Computed values

At the HSE06 level, D022 VAl3 (-0.8% axial strain in the [100] direction) shows a lowest optical phonon at the zone centre (negative if imaginary) of 228.1 cm⁻¹.
According to r²SCAN+SOC, LaCu2GaGe in I4mm has a density of states within about 0.2 eV of the Fermi level of 0.362 states/eV per atom.
According to PBEsol, Ga2Al3N5 in Imm2, #44 has a static permittivity of 9.
According to PBEsol, β-ZrSi in Cmcm has a bulk modulus of 152 GPa.
At the r2SCAN level, Nb4As3P in C2, #5 shows a bulk modulus of 178 GPa.
At the rev-vdW-DF2 level, LaYS2 in P4/mmm shows a volume of 23 Å³/atom.
At the SevenNet-0 (machine-learned potential) level, SrCaMgGa in F-43m, #216 (remark: without LO-TO splitting) shows a top optical phonon of 150 cm-1.
At the PBEsol level, Cu3In2RhO6 in C2/m, #12 shows a mean distance from Rh to its 6 nearest neighbours of 2.037 Å and a mean distance from In to its 6 nearest neighbours of 2.187 Å.
At the SCAN+rVV10 level, LiZrPtGa in F-43m, #216 (biaxially strained by +4.5% in the (001) plane, cell otherwise fixed) shows a calculated smallest direct gap of 1.855 eV.
At the PBEsol level, K2CdZrO4 in I-4, #82 (in the unit cell of K2CdTiO4) shows a static permittivity of 8.
At the PBEsol level, YSc5WO12 in P1, #1 (biaxially strained by +2% in the (001) plane, cell otherwise fixed) shows an energy relative to the unstrained cell of 11.01 meV/atom and a mean in-plane stress, positive in tension of 7.275 GPa.
At the r2SCAN level, WRu3In2 in P4/mmm, #123 shows a volume of 16 Å³/atom.